First-principles data

CuGaF6 (R-3) was studied in r2SCAN, where its number of electrons in occupied 3d states per Cu atom equals 8.6, its Cu 3d-band center vs. VBM (occupied states) equals -3.05 eV, its number of electrons in occupied 4s states per Ga atom equals 0.4, its Ga 4s-band center vs. VBM (occupied states) equals -5.51 eV, its number of electrons in occupied 4p states per Ga atom equals 0.5 and its Ga 4p-band center vs. VBM (occupied states) equals -3.21 eV.
Within r2SCAN, V3Ru2Ga2 (R-3m) is found to have a number of electrons in occupied 4p states per Ga atom of 2.4 and a normalized first moment of the occupied Ga 4p projected density of states about E_F of -3.85 eV.
Within r2SCAN, Ni3Sn2As2 (R-3m) is found to have a number of electrons in occupied 3d states per Ni atom of 8.9, a normalized first moment of the occupied Ni 3d projected density of states about E_F of -2.23 eV, a number of electrons in occupied 5s states per Sn atom of 1.6, a normalized first moment of the occupied Sn 5s projected density of states about E_F of -7.44 eV, a number of electrons in occupied 5p states per Sn atom of 2.5 and a normalized first moment of the occupied Sn 5p projected density of states about E_F of -3.96 eV.
Within r2SCAN+U, Pu2O(AsO4)2 (C222_1) is found to have a number of electrons in occupied 6d states per Pu atom of 1.3, a Pu 6d-band center vs. VBM (occupied states) of -3.68 eV, a number of electrons in occupied 5f states per Pu atom of 4.7, a Pu 5f-band center vs. VBM (occupied states) of -1.50 eV, a number of electrons in occupied 4s states per As atom of 0.5 and an As 4s-band center vs. VBM (occupied states) of -8.94 eV.
Ag8Zn4Ga (C2/m) was studied in r2SCAN, where its number of electrons in occupied 4d states per Ag atom equals 9.9, its normalized first moment of the occupied Ag 4d projected density of states about E_F equals -5.19 eV, its number of electrons in occupied 3d states per Zn atom equals 10, its normalized first moment of the occupied Zn 3d projected density of states about E_F equals -7.77 eV, its number of electrons in occupied 4s states per Ga atom equals 1.5 and its normalized first moment of the occupied Ga 4s projected density of states about E_F equals -6.52 eV.
FeNiSb4 (P2/m) was studied in r2SCAN, where its number of electrons in occupied 5p states per Sb atom equals 3.3 and its normalized first moment of the occupied Sb 5p projected density of states about E_F equals -3.30 eV.
Within r2SCAN, Bi6O8S (R-3) is found to have a number of electrons in occupied 3p states per S atom of 4.8 and a S 3p-band center vs. VBM (occupied states) of -1.08 eV.
Within r2SCAN+rVV10, VP2H8Br6 (I4/m) is found to have a number of electrons in occupied 3d states per V atom of 3.5, a V 3d-band center vs. VBM (occupied states) of -2.33 eV, a number of electrons in occupied 3p states per P atom of 3.1, a P 3p-band center vs. VBM (occupied states) of -5.66 eV, a number of electrons in occupied 1s states per H atom of 0.7 and a H 1s-band center vs. VBM (occupied states) of -5.66 eV.
Ti4BiN (Cmcm) was studied in r2SCAN, where its number of electrons in occupied 2p states per N atom equals 4.1 and its normalized first moment of the occupied N 2p projected density of states about E_F equals -5.69 eV.
LaScGeO5 (C2/c) was studied in r2SCAN, where its number of electrons in occupied 5d states per La atom equals 1.1, its La 5d-band center vs. VBM (occupied states) equals -2.38 eV, its number of electrons in occupied 4f states per La atom equals 0.2, its La 4f-band center vs. VBM (occupied states) equals -1.31 eV, its number of electrons in occupied 3d states per Sc atom equals 1.2 and its Sc 3d-band center vs. VBM (occupied states) equals -2.14 eV.
ZrCuGeSb (P4/nmm) was studied in r2SCAN, where its number of electrons in occupied 4d states per Zr atom equals 3.2, its normalized first moment of the occupied Zr 4d projected density of states about E_F equals -2.61 eV, its number of electrons in occupied 3d states per Cu atom equals 9.8, its normalized first moment of the occupied Cu 3d projected density of states about E_F equals -3.53 eV, its number of electrons in occupied 4s states per Ge atom equals 1.4 and its normalized first moment of the occupied Ge 4s projected density of states about E_F equals -8.60 eV.
Within r2SCAN, MnRu5Ga4 (P4/mmm) is found to have a number of electrons in occupied 3d states per Mn atom of 5.5, a normalized first moment of the occupied Mn 3d projected density of states about E_F of -2.91 eV, a number of electrons in occupied 4d states per Ru atom of 7.5, a normalized first moment of the occupied Ru 4d projected density of states about E_F of -2.30 eV, a number of electrons in occupied 4s states per Ga atom of 1.0 and a normalized first moment of the occupied Ga 4s projected density of states about E_F of -7.52 eV.
Zr4CoN2 (Cmcm) was studied in r2SCAN, where its number of electrons in occupied 4d states per Zr atom equals 2.8, its normalized first moment of the occupied Zr 4d projected density of states about E_F equals -2.52 eV, its number of electrons in occupied 3d states per Co atom equals 7.8, its normalized first moment of the occupied Co 3d projected density of states about E_F equals -2.15 eV, its number of electrons in occupied 2p states per N atom equals 4.1 and its normalized first moment of the occupied N 2p projected density of states about E_F equals -4.80 eV.
Cu2HgGeSe2S2 (Fmm2) was studied in r2SCAN, where its number of electrons in occupied 3d states per Cu atom equals 9.8, its Cu 3d-band center vs. VBM (occupied states) equals -1.90 eV, its number of electrons in occupied 5d states per Hg atom equals 10, its Hg 5d-band center vs. VBM (occupied states) equals -7.29 eV, its number of electrons in occupied 4s states per Ge atom equals 1.3 and its Ge 4s-band center vs. VBM (occupied states) equals -10.44 eV.
HfNiRhSn (F-43m) was studied in r2SCAN, where its number of electrons in occupied 5s states per Sn atom equals 1.3, its normalized first moment of the occupied Sn 5s projected density of states about E_F equals -8.95 eV, its number of electrons in occupied 5p states per Sn atom equals 3.0 and its normalized first moment of the occupied Sn 5p projected density of states about E_F equals -4.15 eV.
Sr2Ru2GeSi (P4mm) was studied in r2SCAN, where its number of electrons in occupied 4d states per Ru atom equals 7.7, its normalized first moment of the occupied Ru 4d projected density of states about E_F equals -2.27 eV, its number of electrons in occupied 4s states per Ge atom equals 1.5, its normalized first moment of the occupied Ge 4s projected density of states about E_F equals -9.00 eV, its number of electrons in occupied 4p states per Ge atom equals 3.2 and its normalized first moment of the occupied Ge 4p projected density of states about E_F equals -3.01 eV.
Within r2SCAN, Ca2Pt4Ge3P (P-4m2) is found to have a number of electrons in occupied 3p states per P atom of 3.8 and a normalized first moment of the occupied P 3p projected density of states about E_F of -4.57 eV.
Sc3Mg3PdGe2 (P-62m) was studied in r2SCAN, where its number of electrons in occupied 3d states per Sc atom equals 1.9, its normalized first moment of the occupied Sc 3d projected density of states about E_F equals -1.74 eV, its number of electrons in occupied 4d states per Pd atom equals 9.5, its normalized first moment of the occupied Pd 4d projected density of states about E_F equals -3.49 eV, its number of electrons in occupied 4s states per Ge atom equals 1.5 and its normalized first moment of the occupied Ge 4s projected density of states about E_F equals -8.78 eV.
Within r2SCAN, Sc3Fe (Immm) is found to have a number of electrons in occupied 3d states per Sc atom of 1.9, a normalized first moment of the occupied Sc 3d projected density of states about E_F of -1.26 eV, a number of electrons in occupied 3d states per Fe atom of 6.9 and a normalized first moment of the occupied Fe 3d projected density of states about E_F of -1.84 eV.
Within r2SCAN, RuRh3Ga4 (P4/mmm) is found to have a number of electrons in occupied 4p states per Ga atom of 2.0 and a normalized first moment of the occupied Ga 4p projected density of states about E_F of -4.58 eV.
Within r2SCAN, FrV2SbO8 (P-3) is found to have a number of electrons in occupied 3d states per V atom of 2.9, a V 3d-band center vs. VBM (occupied states) of -2.77 eV, a number of electrons in occupied 5s states per Sb atom of 0.6, a Sb 5s-band center vs. VBM (occupied states) of -7.83 eV, a number of electrons in occupied 5p states per Sb atom of 1.0 and a Sb 5p-band center vs. VBM (occupied states) of -4.81 eV.
Within r2SCAN, SrPdPtGa2 (P4/nmm) is found to have a number of electrons in occupied 4d states per Pd atom of 9.3, a normalized first moment of the occupied Pd 4d projected density of states about E_F of -3.46 eV, a number of electrons in occupied 5d states per Pt atom of 9.1, a normalized first moment of the occupied Pt 5d projected density of states about E_F of -3.50 eV, a number of electrons in occupied 4s states per Ga atom of 1.3 and a normalized first moment of the occupied Ga 4s projected density of states about E_F of -6.56 eV.
KGaS2 (C2/c) was studied in r2SCAN, where its number of electrons in occupied 3p states per K atom equals 6.0, its K 3p-band center vs. VBM (occupied states) equals -12.87 eV, its number of electrons in occupied 4s states per Ga atom equals 0.9, its Ga 4s-band center vs. VBM (occupied states) equals -7.04 eV, its number of electrons in occupied 4p states per Ga atom equals 1.7 and its number of electrons in occupied 3p states per S atom equals 4.8.
Within r2SCAN, scheelite gadolinium tantalate is found to have a number of electrons in occupied 5d states per Gd atom of 1.1, a Gd 5d-band center vs. VBM (occupied states) of -2.86 eV, a number of electrons in occupied 4f states per Gd atom of 7.1, a Gd 4f-band center vs. VBM (occupied states) of -1.98 eV, a number of electrons in occupied 5d states per Ta atom of 2.4 and a Ta 5d-band center vs. VBM (occupied states) of -3.28 eV.
Within r2SCAN, TaAu5 (C2/m) is found to have a number of electrons in occupied 5d states per Ta atom of 4.1, a normalized first moment of the occupied Ta 5d projected density of states about E_F of -2.80 eV, a number of electrons in occupied 5d states per Au atom of 9.7 and a normalized first moment of the occupied Au 5d projected density of states about E_F of -4.70 eV.
Within r2SCAN, Pt11Ga5 (P2/m) is found to have a number of electrons in occupied 5d states per Pt atom of 9.0, a normalized first moment of the occupied Pt 5d projected density of states about E_F of -3.44 eV, a number of electrons in occupied 4s states per Ga atom of 1.2, a normalized first moment of the occupied Ga 4s projected density of states about E_F of -7.24 eV, a number of electrons in occupied 4p states per Ga atom of 2.1 and a normalized first moment of the occupied Ga 4p projected density of states about E_F of -4.93 eV.
Within r2SCAN+rVV10, C8H10Cl6Mo2O5S (P-1) is found to have a number of electrons in occupied 2p states per O atom of 4.5, an O 2p-band center vs. VBM (occupied states) of -4.50 eV, a number of electrons in occupied 3p states per S atom of 1.3, a S 3p-band center vs. VBM (occupied states) of -7.72 eV, a number of electrons in occupied 3p states per Cl atom of 5.3 and a Cl 3p-band center vs. VBM (occupied states) of -2.51 eV.
Sc8NiIn3 (P6_3mc) was studied in r2SCAN, where its number of electrons in occupied 3d states per Sc atom equals 1.8, its normalized first moment of the occupied Sc 3d projected density of states about E_F equals -1.52 eV, its number of electrons in occupied 3d states per Ni atom equals 8.8, its normalized first moment of the occupied Ni 3d projected density of states about E_F equals -2.41 eV, its number of electrons in occupied 5s states per In atom equals 1.3 and its normalized first moment of the occupied In 5s projected density of states about E_F equals -6.10 eV.
Within r2SCAN+rVV10, C6H6N4O8 (P-1) is found to have a number of electrons in occupied 2p states per C atom of 2.3, a C 2p-band center vs. VBM (occupied states) of -6.16 eV, a number of electrons in occupied 1s states per H atom of 0.7, a H 1s-band center vs. VBM (occupied states) of -5.75 eV, a number of electrons in occupied 2p states per O atom of 4.4 and an O 2p-band center vs. VBM (occupied states) of -3.58 eV.
Within r2SCAN, NaTlSO4 (P31c) is found to have a number of electrons in occupied 2p states per O atom of 4.9 and an O 2p-band center vs. VBM (occupied states) of -2.57 eV.
Within r2SCAN, Ca2MgSnN (P4/mmm) is found to have a number of electrons in occupied 5s states per Sn atom of 1.7, a normalized first moment of the occupied Sn 5s projected density of states about E_F of -6.73 eV, a number of electrons in occupied 5p states per Sn atom of 4.0, a normalized first moment of the occupied Sn 5p projected density of states about E_F of -1.08 eV, a number of electrons in occupied 2p states per N atom of 4.9 and a normalized first moment of the occupied N 2p projected density of states about E_F of -1.91 eV.
MgAg2Au2 (C2/m) was studied in r2SCAN, where its number of electrons in occupied 4d states per Ag atom equals 9.9, its normalized first moment of the occupied Ag 4d projected density of states about E_F equals -4.92 eV, its number of electrons in occupied 5d states per Au atom equals 9.8 and its normalized first moment of the occupied Au 5d projected density of states about E_F equals -4.61 eV.